[LDA] aluminum nitride (AlN), -0.8% biaxial strain in the (11-20) plane: energy relative to the unstrained cell = 1.684 meV/atom, mean in-plane stress, positive in tension = -3.323 GPa